Simulation summary

According to r²SCAN+rVV10, indium monochloride in No. 129 has an E_form of -0.98 eV/atom. In the lab, InCl (P213) shows a formation enthalpy of -186.3 kJ/mol (298 K).